First-principles data

Formula; Space group; System; Functional; Remark; Result
BiInSe3; R3m, No. 160; antisite Se on the Bi sublattice (Se_Bi), growth conditions giving the lowest defect formation energy; r²SCAN+rVV10 with HSE06 band edges; -; "ΔEf(q = +1) with the Fermi energy at the VBM 0.47 eV; ΔEf(q = 0) with the Fermi energy at the VBM 1.09 eV; ΔEf(q = -1) with the Fermi energy at the VBM 1.47 eV; ΔEf(q = -2) with the Fermi energy at the VBM 2.69 eV; ΔEf(q = -3) with the Fermi energy at the VBM 3.34 eV"
bixbyite In2O3; Ia-3, No. 206; defect pair of Mo on the In site and Zn on the In site (Mo_In–Zn_In); HSE06; -; "pair binding energy (Fermi energy at mid-gap, positive means attraction) 1.39 eV; pair binding energy (Fermi energy at the conduction band edge, positive means attraction) 0.74 eV; pair binding energy (neutral pair from neutral constituents, positive means attraction) 2.53 eV"
CrH16C8O2Br2(010) surface; P-1, No. 2; terminated by half a plane of H over half a plane of H and HC, from the bulk band edges; r²SCAN+rVV10; -; E_vac − E_VBM 3.36 eV
BiCd2O2(AsO4); Cmc2_1, No. 36; (130)-oriented surface, terminated by CdO over O; r²SCAN; -; "shift of the outer Cd atoms toward the vacuum, relative to the slab midplane -0.44 Å; shift of the outer O atoms toward the vacuum, relative to the slab midplane -0.19 Å"
In3AsSe6; P-1; Sn on As's site, in the growth that favours it most; r²SCAN+rVV10 with HSE06 band edges; -; ΔHf (EF = E_VBM + Eg/2) 0.45 eV
LiCuCO3; P2_1/c, No. 14; O self-interstitial (O_i), growth conditions giving the lowest defect formation energy; r²SCAN with HSE06 band edges; further charges may be stable; ΔHf (EF = E_VBM + Eg/2) 1.29 eV
chalcopyrite CuAlTe2; -; Eu on the Cu site (Eu_Cu); r²SCAN+rVV10 with HSE06 band edges; further charges may be stable; emission bandwidth at 300 K for hole capture by a center of charge 0 0.40 eV
ZrTe2Br2; C2/m, No. 12; -; r²SCAN+rVV10; -; formation enthalpy -1.10 eV per atom